Within DFT-PBEsol, the band of the Si-H stretch of SiH3 bonded to Si (one mode per cell) at the reacting site after the step SiH3Cl(g) → SiH3* + Cl* (at two bonded surface atoms (bare Si and bare Si)) on otherwise hydrogen-terminated Si(110) surface (computational cell 1.3 nm² in area) (remark: not checked against measurements; the product may have lower forms; rough, from few k-points) is found to have an infrared intensity (per cell, summed over both in-plane directions) of 160 km/mol. HCl on Al/Ni-terminated NiAl(110) in the presence of preadsorbed chlorine (8.5 × 10¹⁴ atoms/cm²) (slab area 0.94 × 10⁻¹⁴ cm² per cell) was studied in rev-vdW-DF2, where its net Bader charge on the adsorbate equals -0.01 e, its work function change on adsorption equals 0.38 eV and its highest harmonic wavenumber of the adsorbate equals 2764 cm-1. The reaction O-[C6H15Si]* + HfCp(NMe2)3 → O-Hf(C5H5)(NMe2)2* + [C6H15Si]NMe2 (HfCp(NMe2)3 = (cyclopentadienyl)tris(dimethylamido)hafnium) at a full inhibitor layer of butyl(dimethylamino)dimethylsilane (bound by SiMe2(nBu)(NMe2) + H* → SiC6H15* + C2H7N; 2.1 per nm²), less one molecule per cell, on amorphous SiO2 with 4.1 OH per nm² (1.45 nm² cell) was studied in rev-vdW-DF2//r2SCAN+rVV10 (remark: not checked against measurements; one patch of a glass that a learned potential made; the separated products may be too high; the slab has a lower form), where its reaction energy (from the separated reactants to the separated products) equals -0.43 eV. Interstitial Cu in CaF2 [Fm-3m] (in the lowest form on its migration path) was studied in DFT-r2SCAN (remark: not checked against measurements), where its isotropic principal value of the elastic dipole (positive if it expands the crystal) (charge +1, Fermi level at the valence band top) equals 4.6 eV. Within rev-vdW-DF2, CHOH adsorbed on Ru(0001) with a precoverage of 5.9 CO nm⁻² (slab area 1.02 × 10⁻¹⁴ cm² per cell) (remark: this method missed its lab check on clean surfaces; an adsorbed state may be short-lived) is found to have a formation energy (against CH4(g), H2O(g) and H2(g)) of 0.93 eV. Within r2SCAN ΔSCF on HSE06 geometries, a C atom (bonded to 1 C at 1.67 Å and 3 Si at 1.89 to 1.92 Å; 0.0 Å from the defect's centre; at the interface at the Si face (0001) of 4H-SiC) at a C dangling bond (backed by three Si, a C adatom over a second-layer C) (charge +1; at the interface at the Si face (0001) of 4H-SiC) in a stack of nitrided SiO2 on the polar faces of 4H-SiC (remark: atoms' shifts narrowly missed their lab check; one small model of the interface) is found to have a core-level C 1s binding-energy shift (relative to the same atom without the defect) of 1.64 eV. Bi$_{Ga}$ in CuAu-ordered Ga$_{0.5}$Al$_{0.5}$As (alloy with ordered site occupancies) was studied in DFT-r2SCAN, where its Bader charge of the Bi atom (defect charge +2) equals 0.62 e, its Bader charge of the Bi atom (defect charge +1) equals 0.66 e and its Bader charge of the Bi atom (defect charge 0) equals 0.71 e. Within r2SCAN+rVV10, a freestanding HfO$_{2}$ membrane with (100) faces and 6 cation layers, derived from the polar oIII polymorph (Pca2_1) (polar axis ∥ c, double-sided H$_{2}$O adsorption at 3 per 25 Å² per face) (remark: not checked against measurements; some molecules are loosely bound and turn easily; sensitive to the arrangement of H) is found to have a mean bond length of O bound to 3 cations (at the face with the higher vacuum level) of 2.12 Å, a mean Bader charge of O bound to 3 cations (at the face with the higher vacuum level) of -1.33 e, a mean bond length of OH bound to 1 cation (at the face with the higher vacuum level) of 2.12 Å, a mean Bader charge of OH bound to 1 cation (at the face with the higher vacuum level) of -0.68 e, a mean bond length of OH bound to 2 cations (at the face with the higher vacuum level) of 2.13 Å and a mean Bader charge of OH bound to 2 cations (at the face with the higher vacuum level) of -0.67 e. Within r2SCAN+rVV10//rev-vdW-DF2, the reaction SiCl2* → SiCl* + Cl* on Rh(211) (remark: the same calculation in rev-vdW-DF2 missed its lab check; the slab's lower magnetic state isn't used) is found to have an activation barrier from the adsorbed reactant of 0.03 eV and an energy of the transition state relative to the gas-phase reactant of -4.47 eV. an isolated AlN(10$\bar{1}$0) slab of 6 cation planes built from the P6_3mc wurtzite phase (2×1 slab model with a 31 Å² cross section, 1 H$_{2}$O added to each of its two faces) was studied in r2SCAN+rVV10 (remark: the same calculation in HSE06 missed its lab check; sensitive to the arrangement of H; the k-mesh can miss a band edge), where its ionisation energy (from the bulk band edge, mean of both faces) equals 4.75 eV. The (100) face of Pt$_{2}$Si [I4/mmm] (15.8 Å thick slab, relaxed (1×1) surface cell, cleaved between planes 1.97 Å apart, both surfaces terminated by Pt and Si, topmost Si atom) was studied in DFT-r2SCAN, where its outward displacement from the bulk site equals 0.07 Å, its lateral displacement from the bulk site equals 0.00 Å, its Bader charge equals 1.36 e and its shortest Si-Pt distance equals 2.404 Å. Within RPBE on rescaled r2SCAN geometries, N trapped at a vacancy of Al in Al$_{2}$Pt [Fm$\bar{3}$m] (N–Al coordination number 4, V_Al rearranged to V_Pt + Pt_Al) (remark: not checked against measurements; a lower, broken-up form of the interstitial isn't counted) is found to have a binding energy of interstitial N to the vacancy (positive if they attract, without zero-point energy) of 0.83 eV and a binding energy of interstitial N to the vacancy (positive if they attract, with zero-point energy from r2SCAN) of 0.83 eV. Within DFT-PBEsol, the Cu vacancy on Al-terminated D513 Cu2Al3(0001) (ideal bulk termination) (remark: the same calculation in r2SCAN missed its lab check on pure metals' adatoms; its lowest form is Al vacancy plus Al on Cu's site; a lower path may exist; another, rearranged cut of this plane is lower; this ideal face wouldn't be stable in equilibrium) is found to have a migration barrier of 1.50 eV, an activation energy of diffusion, formation plus migration (stoichiometric crystal at 300 °C) of 2.58 eV and a migration barrier counted from the lowest metastable state on its path of 1.44 eV. the aqueous cleavage of the Si-O bond of Si(CH3)3-OSi(OH)3 (a cluster model of a silylated oxide or low-k film) by HF with H3O⁺ (direct mechanism with no adduct intermediate, 3 additional explicit waters, preformed etchant complex at 1 mol/L) was studied in PBE0-D3(BJ)/SMD//B3LYP-D4 (remark: this method missed its lab check), where its Gibbs energy of the reactant complex relative to the separated reactants (25 °C) equals 18.3 kJ/mol, its Gibbs energy of the transition state relative to the separated reactants (Si-F forms, Si-O breaks and 3 H transfers, 25 °C) equals 99.9 kJ/mol and its Gibbs energy of the product complex relative to the separated reactants (25 °C) equals 11.2 kJ/mol. Within ωB97M-V without VV10//ωB97X-D3(BJ), gaseous ClF2 (name: chlorine difluoride) (remark: not checked against measurements) is found to have a mean static electronic polarizability of 3.82 Å³. Within DFT-r2SCAN, an extra Li atom in porous organosilicate glass (SiCOH) with two methyl groups to three Si (charge +1, mean over cells) (remark: not checked against measurements; the glass is a bond-switching model) is found to have a barrier to migrate 10 Å from its lowest site of 0.69 eV. Within vdW-DF2, TiCl$_{4}$ adsorbate on a clean RuAl(110) substrate (undissociated, 1.00 molecules/nm²) (remark: partly dissociated, with a bond stretched by over 18%; at best metastable, as a reacted form is lower in r2SCAN+rVV10) is found to have a shortest bond from adsorbate Ti to surface Ru of 2.22 Å. the gas-phase reaction CH3N(CH3)CH2CHNCH3 → CH3NCHCH2 + N(CH3)2 was studied in a collision-limit estimate on ωB97M(2)//PBE0-D3(BJ) with Lindemann falloff (remark: not checked against measurements), where its log10 of an upper bound on the rate constant in s⁻¹ (300 °C, in 100 Pa of N2) equals -6.3. A Cl atom (in Cl2Ti; bonded to Ti, and to Mo of the surface) of reacted TiCl4 (split into Cl2Ti (on Mo and O) and 2 × Cl (on Mo)) on Mo(110), with half a layer of O in threefold hollows (2×1) (coverage 0.89 per nm²) was studied in r2SCAN+rVV10 (remark: other products may be lower), where its bond length Cl-Ti equals 2.33 Å, its bond length Cl-Mo (to the surface) equals 2.53 Å and its height above the adsorbate-free surface's top heavy atom equals 1.4 Å. Within PBEsol + non-self-consistent spin-orbit coupling on rescaled r2SCAN geometries, a free-standing 0.19 nm thick (0001) film of Pd$_{2}$Si [P$\bar{6}$2m] (1 atomic layer, both faces Pd/Si-terminated and cut 1.75 Å above the next Pd/Si layer) is found to have a density of states at the Fermi level of 0.583 states/(eV atom). Within harmonic transition-state theory on optB88-vdW//rev-vdW-DF2, the surface reaction SiH$_{3}$CH$_{3}$(a) → CH$_{3}$(a) + SiH$_{3}$(a) over Si-terminated PtSi(011) (axes b < a < c) (remark: the same calculation in rev-vdW-DF2 missed its lab check on barriers) is found to have a log10 of the forward rate constant in s⁻¹ (200 °C) of -2.3, a log10 of the forward rate constant in s⁻¹ (300 °C) of 0.1, a log10 of the forward rate constant in s⁻¹ (400 °C) of 1.7, a log10 of the backward rate constant in s⁻¹ (300 °C, per site at unit coverages) of -10.9 and a log10 of the reaction probability per collision from the gas (300 °C) of -11.6. Within rev-vdW-DF2//r2SCAN+rVV10, bis(ethylbenzene)molybdenum adsorbed on a full inhibitor layer of bis(dimethylamino)dimethylsilane (bound by SiMe2(NMe2)2 → SiC4H12N* + C2H6N*; 1.1 per nm²) on pristine TiN(100) (1.78 nm² of surface per supercell) (remark: not checked against measurements; a structure isn't fully relaxed) is found to have a molecular adsorption energy (negative if bound) of -0.66 eV. the Ge–Pb pair (neutral atoms, isolated) (lowest-lying state found, unrestricted orbitals) was studied in scalar-relativistic r2SCAN, where its net number of unpaired spins (0.35 Å apart) equals 2, its net number of unpaired spins (0.5 Å apart) equals 2, its net number of unpaired spins (0.6 Å apart) equals 2, its net number of unpaired spins (0.7 Å apart) equals 2, its net number of unpaired spins (0.8 Å apart) equals 0.00 and its net number of unpaired spins (0.9 Å apart) equals 0.00. An O atom (bonded to 1 Ga and 3 Zn; 2.87 Å from the defect) at an O vacancy holding one H (charge -1; as H on metal; the missing O was bonded to 1 In and 3 Zn; nearest metals Zn at 1.6 Å, Zn at 1.8 Å, In at 2.0 Å, Zn at 2.1 Å and Zn at 3.5 Å) in amorphous In-Ga-Zn oxide (In:Ga:Zn = 1:1:4) was studied in LAK on r2SCAN geometries (remark: such values missed their lab check; a learned potential made the glass; it may ionize in a larger cell; metals trap two of the electrons, and in HSE06 such forms are almost never as stable as charge +1), where its quadrupole coupling C_Q of ¹⁷O equals -2.68 MHz.